Calculations on ordered Si₀.₅Ge₀.₅ in Pm (-0.8% strain applied along the [010] axis) with GGA-PBE yield a maximum distance from Si to its first-shell neighbors of 2.450 angstrom and an average lateral strain of 0.147 %. With GGA-PBE, we obtain for GeNiPtSi in P2₁/m (ε_biax = -2.25% in the (100) plane) a maximum distance from Si to its first-shell neighbors of 2.462 angstrom and a strain component in the direction normal to (100) of 2.728 %. With GGA-PBEsol, we obtain for NiSi₈Ti₇ in Cm (ε_biax = +1.6% in the (100) plane) a maximum distance from Si to its first-shell neighbors of 2.842 angstrom and a strain component in the direction normal to (100) of -1.180 %. With r²SCAN, we obtain for ZrTi6PtSi8 in Pm (+1.5% uniaxial strain along [001]) a maximum distance from Si to its first-shell neighbors of 3.290 angstrom and an average lateral strain of -0.429 %. Calculations on ordered Ge₀.₂₅Si₀.₇₅O₂ in Cmmm (ε_biax = -1.6% in the (001) plane) with GGA-PBEsol yield a maximum distance from Si to its first-shell neighbors of 1.807 angstrom and a strain component in the direction normal to (001) of 0.928 %. Calculations on NiPdSi₂ in P2₁/m (ε_biax = +1.5% in the (001) plane) with GGA-PBEsol yield a maximum distance from Si to its first-shell neighbors of 2.756 angstrom and a strain component in the direction normal to (001) of -1.045 %. Calculations on HfSiO₄ (hafnium orthosilicate) in Cmmm with GGA-PBEsol yield a maximum distance from Si to its first-shell neighbors of 1.877 angstrom. With GGA-PBE, we obtain for orthorhombic tridymite (SiO2) in C2221 (-2% biaxial strain in the (001) plane) a maximum distance from Si to its first-shell neighbors of 1.626 angstrom and a strain component in the direction normal to (001) of 0.060 %. Calculations on Si2GeO6 in C222 with r²SCAN yield a maximum distance from Si to its first-shell neighbors of 1.612 angstrom. Calculations on ordered Sn₀.₅Si₀.₅O₂ in C2 (at a pressure of 1.5 GPa) with GGA-PBE yield a maximum distance from Si to its first-shell neighbors of 1.643 angstrom and a volume change of -7.612 %. Calculations on ordered Si₀.₅Sn₀.₅ in C2/c (ε_biax = -1% in the (001) plane) with GGA-PBE yield a maximum distance from Si to its first-shell neighbors of 2.620 angstrom and a strain component in the direction normal to (001) of 0.853 %. With GGA-PBEsol, we obtain for ordered W₀.₇₅Mo₀.₂₅Si₂ in C2/m (ε_biax = -1.5% in the (010) plane) a maximum distance from Si to its first-shell neighbors of 2.621 angstrom and a strain component in the direction normal to (010) of 0.509 %.